Task: estimate the r2SCAN+rVV10 result for an unsupported (100) nanosheet comprising 6 cationic layers of orthorhombic Pca21-ZrO2 (polar axis c, 1×2 cell, bare, doped with 1 Ge for Zr per 51 Å² cell, dopants in the middle layers) (remark: not checked against measurements; includes the doped film's leaving its phase).
Answer: solution energy (rutile GeO2 consumed, monoclinic ZrO2 formed) -0.226 eV per Ge and size of the change in the vacuum-level discontinuity caused by doping 0.02 eV

Task: estimate the r2SCAN+rVV10 result for a free-standing (100) film of 6 cation layers cut from polar orthorhombic (Pca21) Hf0.5Zr0.5O2 (polar axis c, Hf and Zr in alternate planes, 1×2 cell, bare, doped with 1 Ge for Hf per 51 Å² cell, dopants in the middle layers) (remark: not checked against measurements; includes the doped film's leaving its phase).
Answer: solution energy (rutile GeO2 consumed, monoclinic HfO2 formed) -0.042 eV per Ge